Co2Pt3Cu in P4/mmm by r2SCAN+rVV10 → mean density of states in a window of roughly ±0.4 eV centred on E$_F$ 0.723 states/eV per atom, spin polarization near E$_F$ -51.52 %, maximum spin magnetic moment on a single atom 2.192 Bohr magnetons
Ba3P2 in P-3m1 by AFQMC → energy of cohesion 3.649 eV per atom
Na$_2$HgSiSe$_4$ in I$\bar{4}$2m by r2SCAN meta-GGA → hole effective mass m$_h$* harmonically averaged over directions 0.916 m0
NbVMo2 in P4/mmm by r2SCAN meta-GGA → volume per atom 15.6 Å³/atom